With r²SCAN, we obtain for Ba2In2Sn7 in C2/m an interband ε2 (0.5 eV) of 68, an interband ε2 (0.75 eV) of 47, an interband ε2 (1 eV) of 41, an interband ε2 (1.25 eV) of 36, an interband ε2 (1.5 eV) of 30 and an interband ε2 (2 eV) of 23. Calculations on HfTiRu2 in Fm-3m with r²SCAN yield an interband ε2 (3 eV) of 28 and an interband ε2 (5 eV) of 16. With r²SCAN, we obtain for VCrMnGa in F-43m an interband ε2 (0.5 eV) of 40, an interband ε2 (0.75 eV) of 28, an interband ε2 (1 eV) of 23, an interband ε2 (1.25 eV) of 32, an interband ε2 (1.5 eV) of 28 and an interband ε2 (2 eV) of 19. With r²SCAN, we obtain for LaRhTl in P-62m an interband ε2 (0.5 eV) of 90, an interband ε2 (0.75 eV) of 51, an interband ε2 (1 eV) of 26, an interband ε2 (1.25 eV) of 25, an interband ε2 (1.5 eV) of 18 and an interband ε2 (2 eV) of 20. With r²SCAN, we obtain for Ba2Au6GeSb in C2/m an interband ε2 (3 eV) of 8.5 and an interband ε2 (5 eV) of 4.9. Calculations on Ba2Ag4Sb3As in P-4m2 with r2SCAN+rVV10 yield an interband ε2 (0.5 eV) of 50, an interband ε2 (0.75 eV) of 26, an interband ε2 (1 eV) of 11, an interband ε2 (1.25 eV) of 6.6, an interband ε2 (1.5 eV) of 4.6 and an interband ε2 (2 eV) of 7.0. With r2SCAN+U, we obtain for Cu3CoO6 in Cmmm an interband ε2 (3 eV) of 8.7 and an interband ε2 (5 eV) of 2.9. With r²SCAN, we obtain for ZrPd5Au2 in Pbam an interband ε2 (0.5 eV) of 53, an interband ε2 (0.75 eV) of 39, an interband ε2 (1 eV) of 38, an interband ε2 (1.25 eV) of 42, an interband ε2 (1.5 eV) of 40 and an interband ε2 (2 eV) of 24. Calculations on HgSn3SbP in P21/m with r2SCAN+rVV10 yield an interband ε2 (3 eV) of 17 and an interband ε2 (5 eV) of 5.4. Calculations on Pd8Sn2P in C2/m with r²SCAN yield an interband ε2 (3 eV) of 9.6 and an interband ε2 (5 eV) of 6.7. Calculations on Sr2Al3Si4 in Cmce with r²SCAN yield an interband ε2 (0.5 eV) of 60, an interband ε2 (0.75 eV) of 37, an interband ε2 (1 eV) of 26, an interband ε2 (1.25 eV) of 27, an interband ε2 (1.5 eV) of 29 and an interband ε2 (2 eV) of 31. With r²SCAN, we obtain for Y3Mg3CuZn2 in P-62m an interband ε2 (3 eV) of 7.3 and an interband ε2 (5 eV) of 6.7.